{"formula": "LuYO4", "sg": "Cm", "xc": "HSE06", "ΔHf [eV/atom]": -3.0}
{"formula": "Nb2ZrC3", "sg": "Immm", "xc": "PBEsol", "B0 [GPa]": 292}
{"formula": "CeAsO", "sg": "I4/mmm", "case": "(101) slab", "xc": "r²SCAN", "remark": "on (101), N next to Ce, H to As and Ce", "r2SCAN activation energy for dissociation of adsorbed NH3 [eV]": 1.43, "kinetic barrier to dissociative adsorption of NH3 gas with the r2SCAN meta-GGA [eV]": 0.58, "r²SCAN transition state energy for dissociative chemisorption of NH3 [eV]": 0.577}
{"formula": "platinum", "case": "(331) slab", "experiment": "Pt (Fm-3m): mean surface energy 2.28 J/m² (solid at melting point)", "xc": "r2SCAN+rVV10", "surface energy γ [J m-2]": 2.4}
{"formula": "Bi4CaO8", "sg": "P-1", "xc": "r²SCAN", "crystal density [g/cc]": 7.66, "formation energy with respect to competing phases [meV per atom]": 130, "cohesive energy Ec [eV/atom]": 4.01}
{"formula": "MgTbCsTe3", "sg": "Cmcm", "xc": "HSE06", "remark": "4f moments left out", "magnetic moment per atom [μB per atom]": 0.0}
{"formula": "MoBiO4", "sg": "P21/c", "xc": "r2SCAN+rVV10", "magnetic moment per atom [μB per atom]": 0.2}
{"formula": "Al3Rh6Fe", "sg": "P21/m", "case": "(10-2) slab", "xc": "r²SCAN", "surface energy γ [J m-2]": 2.1}